With HSE06, we obtain for H interstitial near the o-HfO2(100)/a-SiO2 interface (depth of 2.8 Å in amorphous SiO2 from interface 2, 1 O neighbor(s) in charge state +1, 1 Hf and 1 Si neighbor(s) in charge state -1) (remark: one site in one model; shallow levels aren't counted; its depth differs with its charge) a stable charge with the Fermi level at the VBM of orthorhombic HfO2 of 1 e and a stable charge with the Fermi level at the CBM of orthorhombic HfO2 of -1 e.

Calculations on fluorine at an interstitial site in Os (P63/mmc, no. 194) (p(HF) = p(H2) = 1 bar, assuming no compound formation) with r2SCAN (remark: not checked against measurements) yield a log10 of the solubility in F atoms per host atom (100 °C) of -109.1, a log10 of the solubility in F atoms per host atom (400 °C) of -62.7 and a log10 of the solubility in F atoms per host atom (800 °C) of -41.1.